{"formula": "KNaHgSn(100)", "sg": "P2_1/m", "xc": "r2SCAN+rVV10", "surface formation energy [J m⁻²]": 0.35}
{"formula": "BaHgSnTe4(100)", "sg": "P4/nbm", "xc": "r2SCAN+rVV10", "surface formation energy [J m⁻²]": 0.32}
{"formula": "1T-CoTe2(0001)", "case": "no spin", "xc": "r2SCAN+rVV10", "surface formation energy [J m⁻²]": 0.34}
{"formula": "ScZrO3", "sg": "R32", "case": "(01-15) surface", "xc": "r2SCAN", "surface formation energy [J m⁻²]": 1.30}
{"formula": "NaCrP2S6(101)", "sg": "Fdd2", "xc": "r2SCAN", "remark": "may be polar", "surface formation energy [J m⁻²]": 0.35}
{"formula": "NiFe2O4(121)", "sg": "C2/m", "xc": "r2SCAN+U", "surface formation energy [J m⁻²]": 1.63}
{"formula": "Mn2FeOsO6(10-17)", "sg": "R3", "xc": "r2SCAN+U", "remark": "may be polar", "surface formation energy [J m⁻²]": 1.14}
{"formula": "Na3MoN3(021)", "sg": "C2/m", "xc": "r2SCAN", "surface formation energy [J m⁻²]": 0.59}